Calculated properties

| Compound | Case | Functional | Remark | Distance between the attacked B and the leaving N [angstrom] | Separation between the B under attack and the incoming molecule's F [angstrom] | Separation between the incoming molecule's F and the transferred H [angstrom] | N···H distance (leaving atom to transferred atom) [angstrom] |
|---|---|---|---|---|---|---|---|
| threefold-coordinated (sp²) amorphous BN | reaction B-N + HF → B-F + H-N of one molecule with one B-N bond, one site picked for a low TS (d(B–N) = 1.48 Å, CN(attacked B) = 3 N, CN(leaving N) = 3 B, ∠B–N–B = 102° and 143° to the bond), product | r²SCAN+rVV10 | the glass is a bond-switching model; other bonds change too | 3.36 | 1.34 | 3.14 | 1.01 |